Simulation summary

Compound; Case; Method; Remark; Areal density of contacts from the film's Sc to the electrode's Re [per nm²]; Shortest length of contacts from the film's Sc to the electrode's Re [Å]; Mean length of contacts from the film's Sc to the electrode's Re [Å]
Re(0001)/w-Ga₀.₆₇Sc₀.₃₃N(0001)/Re(0001) junction in short circuit; 8 cation planes thick, ordered alloy with zigzag chains of the rarer cation, hcp Re strained to fit the film, single domain, at the interface that the polarization points away from; r²SCAN+rVV10; "not checked against measurements; an interface reacted"; 10.6; 2.93; 2.99